First-principles data

Crystal & Symmetry & Case & Functional & Remark & Ionization potential [eV] \\
\hline
Ag2PdO2 (110) surface & C2/m & 5.6 Å film & DFT-LDA & - & 5.75 \\
In2AlAs3 (100) surface & C2 & 6.3 Å film & HSE12 & - & 5.60 \\
SrPdTe (11-20) surface & P-6m2 & 4.6 Å film & r²SCAN & - & 4.03 \\
Ge5Si & P21/m & (001) surface, 9.7 Å film, hydrogen-capped & r2SCAN+SOC & - & 4.50 \\
ordered Cd0.25Zn0.75Te (11-20) surface & R3m & 8.7 Å film & HISS & - & 6.02 \\
HPN2 (100) surface & P212121 & 7.0 Å film & GGA-PBEsol & - & 5.80 \\
mercury polonide (HgPo) & P3121 & (10-10) surface, 5.3 Å film & GGA-PBEsol & - & 4.55 \\
CdGeTeO6 & P312 & (11-20) surface, 5.1 Å film & mBEEF & - & 8.03 \\
CuHg2InSe4 (010) surface & Cm & 4.2 Å film & PBEsol+D3 & - & 5.12 \\
lithia (Li2O) & Pnma & (001) surface, 5.8 Å film & HSE12s & - & 4.68 \\
bismuth telluride chloride (BiTeCl) & P63mc & 2D form, 2 layers & r2SCAN+D3(BJ) & doubtful & 5.26 \\
LaTaN2O (010) surface & P21/m & 3.9 Å film & HSE & - & 4.77 \\
HfSSe & C2/m & 2D form, 2 layers & HSE06+D3(BJ) & - & 6.39 \\
cesium calcium iodide (CsCaI3) & R-3c & (10-10) surface, 10.0 Å film & r²SCAN & - & 6.35 \\
Rb2TeSe2 (110) surface & Cmc21 & 6.3 Å film & DFT-LDA & - & 3.56 \\
SrTlO2Br (010) surface & P21/m & 4.4 Å film & PBEsol+D3(BJ) & - & 5.88 \\
SrS3 & - & (100) film, about 13 Å thick, with Te for the outermost S & GGA-PBEsol & - & 5.22 \\
BeHg4Te5 & - & thin film exposing the (010) face, about 9 Å thick (on the ordered crystal's own axes), with Se for the outermost Te & HSE12 & - & 5.83 \\
ordered AlP0.5As0.5 (110) surface & I-42d & 7.9 Å film & GGA-PBEsol & - & 5.59 \\
In2Sb4Se4Te5 & - & 2D form & r²SCAN & doubtful & 5.30 \\
InBr3 & C2/m & sheet, 3 layers & PBEsol+D3(BJ) & - & 7.24 \\
B-tantala (001) surface & - & 10.7 Å film & HSE & - & 9.53 \\
K2NaScF6 (100) surface & I4/m & 8.9 Å film & r²SCAN & - & 7.11 \\
ScPdP & Pnma & (001) surface, 3.7 Å film & HISS & - & 3.89 \\
BiAsSe3 & R3m & 2D form, 1 layer & HSE & - & 6.13 \\
Ca3Ag2F8 & P2/m & (001) surface, 9.6 Å film & HSE & - & 7.41 \\
RbCdInCl6 & P312 & (11-20) surface, 6.7 Å film & HISS & - & 9.04 \\
ordered ZnSn0.5Si0.5As2 (100) surface & I-42m & 14.2 Å film & optPBE-vdW & - & 5.15 \\
InMnI3 & C2/m & (001) surface, 10.6 Å film & r²SCAN & not the ground state & 5.88 \\
Sr5N2S2 & C2/m & (110) surface, 13.4 Å film & HISS & - & 3.81 \\
InBNP (010) surface & Cm & 6.0 Å film & r²SCAN & - & 4.98 \\
Ga2AlN2P (100) surface & Imm2 & 8.5 Å film & r2SCAN+SOC & - & 5.64 \\